{"compound": "interstitial O near the interface of amorphous HfO2 on amorphous InGa3Zn2O8", "system": "3.1 Å into the amorphous HfO2 from interface 1, bonded to 1 Hf + 2 O at charge +2, bonded to 4 Hf at charge -2", "method": "HSE06", "remark": "one site in one model; the defect moves or rebonds away from this site; its depth differs with its charge", "net spin moment (charge state -2) [μB]": 0.00, "length of the O atom's shortest bond, to Hf (charge state -2) [Å]": 2.091, "intrinsic atomic orbital (IAO) charge of the O atom (charge state -2) [e]": -0.72}
{"compound": "N on O's site with added F near the interface of amorphous SiO2 on amorphous InGaZnO4", "system": "6.5 Å into the amorphous InGaZnO4 from interface 1", "method": "HSE06", "remark": "one site in one model; its depth differs with its charge", "net spin moment (charge state 0) [μB]": 0.00}
{"compound": "Si dangling bond (backed by three Si) with added O near the nitrided SiO2/Si(001) interface", "system": "located in Si, interface 1 at a distance of 1.4 Å", "method": "HSE06", "remark": "one site in one model; the passivant also bonds to other atoms", "net spin moment (charge state -1) [μB]": 0.00, "length of the O atom's shortest bond, to Si (charge state -1) [Å]": 1.639, "intrinsic atomic orbital (IAO) charge of the O atom (charge state -1) [e]": -0.90}
{"compound": "Ge dangling bond (backed by three Si) with added F near the interface of SiO2 on relaxed Si0.75Ge0.25(001)", "system": "0.6 Å deep in Si0.75Ge0.25, measured from interface 2", "method": "HSE06", "remark": "one site in one model", "net spin moment (charge state 0) [μB]": 0.00, "length of the F atom's shortest bond, to Ge (charge state 0) [Å]": 1.755, "intrinsic atomic orbital (IAO) charge of the F atom (charge state 0) [e]": -0.54}
{"compound": "In dangling bond (backed by two As and two O) with Si in place of the In near the interface of Al2O3 on In-terminated InAs(001)", "system": "depth 1.0 Å in InAs from interface 1, upper cation-terminated InAs(001)/Al2O3 interface", "method": "HSE06", "remark": "one site in one model", "net spin moment (charge state +2) [μB]": 0.00, "length of the Si atom's shortest bond, to O (charge state +2) [Å]": 1.678, "intrinsic atomic orbital (IAO) charge of the Si atom (charge state +2) [e]": 1.12}
{"compound": "hafnium on the indium site near the interface of a-HfO2 on a-In3GaZn2O8", "system": "z = 2.4 Å into a-In3GaZn2O8 (z = 0 at interface 1), bonding neighbors: 6 O", "method": "HSE06", "remark": "one site in one model", "net spin moment (charge state +1) [μB]": 0.00, "length of the Hf atom's shortest bond, to O (charge state +1) [Å]": 2.028, "intrinsic atomic orbital (IAO) charge of the Hf atom (charge state +1) [e]": 1.56}
{"compound": "an Al vacancy near the interface of pseudomorphic Al0.25Ga0.75N on GaN(0001)", "system": "4.2 Å into the Al0.25Ga0.75N from interface 1, the Ga face, (0001), of GaN against Al0.25Ga0.75N, at a site bonded to 4 N", "method": "HSE06", "remark": "one site in one model", "net spin moment (charge state 0) [μB]": 3, "shortest distance across the vacancy, N-N (charge state 0) [Å]": 3.44, "largest Hirshfeld spin of one atom, on N (charge state 0) [μB]": 0.62}
{"compound": "near-interface oxygen vacancy in a-La2O3/a-HfO2", "system": "z = 2.2 Å into a-HfO2 (z = 0 at interface 2), bonding neighbors: 4 Hf", "method": "HSE06", "remark": "one site in one model", "net spin moment (charge state +1) [μB]": 1, "shortest distance across the vacancy, Hf-Hf (charge state +1) [Å]": 3.30, "largest Hirshfeld spin of one atom, on Hf (charge state +1) [μB]": 0.22}
{"compound": "Mg on Ga's site with added H near the interface of Al2O3 on GaN(0001)", "system": "3.5 Å into the GaN from interface 1, the Ga face, (0001), of GaN against Al2O3", "method": "HSE06", "remark": "one site in one model; its depth differs with its charge", "net spin moment (charge state 0) [μB]": 0.00}
{"compound": "system of one NO molecule and an unsupported graphene layer with a benzene-like C6 unit cut out and each of the 6 rim atoms functionalized with one H", "system": "physisorbed configuration", "method": "HSE06-D3(BJ) on r2SCAN+rVV10 geometries", "net spin moment [μB]": 1}
{"compound": "a Ge dangling bond (backed by three Ge) with N in place of the Ge near the interface of GeO2 on Ge(001)", "system": "1.5 Å into the Ge from interface 2", "method": "HSE06", "remark": "one site in one model", "net spin moment (charge state -2) [μB]": 0.00, "length of the N atom's shortest bond, to Ge (charge state -2) [Å]": 1.846, "intrinsic atomic orbital (IAO) charge of the N atom (charge state -2) [e]": -0.93}
{"compound": "V_O–2H complex near the HfO2/Si(001) interface", "system": "2.7 Å deep in a-HfO2 from interface 1 (top (001) surface of Si)", "method": "HSE06", "remark": "one site in one model", "net spin moment (charge state +2) [μB]": 0.00}
{"compound": "C substituting for Si near the SiO2/4H-SiC interfaces on the (0001) and (000-1) faces, model 3", "system": "SiC side of interface 2 between C-face 4H-SiC(000-1) and SiO2, depth 1.6 Å, site with bonds to 4 C", "method": "HSE06", "remark": "one site in one model", "net spin moment (charge state 0) [μB]": 0.00, "length of the C atom's shortest bond, to C (charge state 0) [Å]": 1.565, "intrinsic atomic orbital (IAO) charge of the C atom (charge state 0) [e]": 0.03}
{"compound": "one O atom on free-standing graphene with a six-atom hole (one ring) whose 6 rim atoms each carry one F", "system": "at the maximum of the minimum-energy path through the sheet", "method": "r2SCAN+rVV10", "net spin moment [μB]": 0.00}
{"compound": "a Ga vacancy near the interface of Al2SiO5 on GaN(0001)", "system": "0.8 Å into the GaN from interface 1, the Ga face, (0001), of GaN against Al2SiO5, at a site bonded to 3 N + 1 O", "method": "HSE06", "remark": "one site in one model", "net spin moment (charge state -3) [μB]": 0.00, "shortest distance across the vacancy, O-N (charge state -3) [Å]": 3.21}
{"compound": "an N dangling bond (backed by two Si and one Ga) with Se in place of the N near the interface of Si3N4 on the polar faces of Al0.25Ga0.75N", "system": "1.3 Å into the amorphous Si3N4 from interface 1, the metal face, (0001), of Al0.25Ga0.75N against Si3N4", "method": "HSE06", "remark": "one site in one model; the defect moves or rebonds away from this site", "net spin moment (charge state +2) [μB]": 0.00, "length of the Se atom's shortest bond, to N (charge state +2) [Å]": 1.927, "intrinsic atomic orbital (IAO) charge of the Se atom (charge state +2) [e]": 0.26}
{"compound": "Al on Ga's site near the interface of amorphous Al2O3 on amorphous InGaZnO4", "system": "0.4 Å into the amorphous InGaZnO4 from interface 1, at a site bonded to 4 O", "method": "HSE06", "remark": "one site in one model", "net spin moment (charge state 0) [μB]": 0.00, "length of the Al atom's shortest bond, to O (charge state 0) [Å]": 1.756, "intrinsic atomic orbital (IAO) charge of the Al atom (charge state 0) [e]": 1.25}
{"compound": "Ga vacancy near the interface of SiO2 on the polar faces of GaN", "system": "d = 6.0 Å from interface 1 into GaN, (0001) Ga-face of GaN abutting SiO2, NN: 4 N", "method": "HSE06", "remark": "one site in one model", "net spin moment (charge state 0) [μB]": 3, "shortest distance across the vacancy, N-N (charge state 0) [Å]": 3.31, "largest Hirshfeld spin of one atom, on N (charge state 0) [μB]": 0.68}
{"compound": "vacant oxygen site near the boundary between (11-20)-oriented ZnO and its amorphous Al2O3 overlayer", "system": "at a depth of 1.3 Å in amorphous Al2O3 from interface 2, with 2 Al and 1 Zn nearest neighbors", "method": "HSE06", "remark": "one site in one model", "net spin moment (charge state +2) [μB]": 0.00, "shortest distance across the vacancy, Al-Zn (charge state +2) [Å]": 3.21}
{"compound": "near-interface Si vacancy, HfO2/SiO2 on (110) Si", "system": "0.8 Å into the Si from interface 1, the upper (110) face of Si against SiO2, at a site bonded to 1 O + 3 Si", "method": "HSE06", "remark": "one site in one model", "net spin moment (charge state +1) [μB]": 1, "shortest distance across the vacancy, O-Si (charge state +1) [Å]": 1.64, "largest Hirshfeld spin of one atom, on Si (charge state +1) [μB]": 0.52}
{"compound": "one Se atom on free-standing graphene with a single C vacancy whose 3 rim atoms are replaced by N", "system": "where it lands", "method": "HSE06-D3(BJ) on r2SCAN+rVV10 geometries", "net spin moment [μB]": 1}
{"compound": "two-Si-coordinated N dangling bond with extra F near the interface of Si3N4 and the polar faces of GaN", "system": "2.7 Å inside the a-Si3N4 layer, measured from interface 1 with the Ga-face (0001) of GaN", "method": "HSE06", "remark": "one site in one model; the passivant doesn't stay bonded at the defect; the defect moves or rebonds away from this site", "net spin moment (charge state -1) [μB]": 1, "length of the F atom's shortest bond, to Ga (charge state -1) [Å]": 1.789, "intrinsic atomic orbital (IAO) charge of the F atom (charge state -1) [e]": -0.55, "largest Hirshfeld spin of one atom, on N (charge state -1) [μB]": 0.68}
{"compound": "V_O + H near the interface of a-ZrO2 on a-Al2O3", "system": "distance from interface 1 into the amorphous ZrO2: 1.8 Å", "method": "HSE06", "remark": "one site in one model; the passivant doesn't stay bonded at the defect; its depth differs with its charge", "net spin moment (charge state +2) [μB]": 1, "length of the H atom's shortest bond, to O (charge state +2) [Å]": 0.969, "intrinsic atomic orbital (IAO) charge of the H atom (charge state +2) [e]": 0.40, "largest Hirshfeld spin of one atom, on Zr (charge state +2) [μB]": 0.40}
{"compound": "Au_Si–H complex near the Si(001)/Si4O5N2 interface", "system": "located in Si, interface 1 at a distance of 3.4 Å", "method": "HSE06", "remark": "one site in one model", "net spin moment (charge state -2) [μB]": 0.00}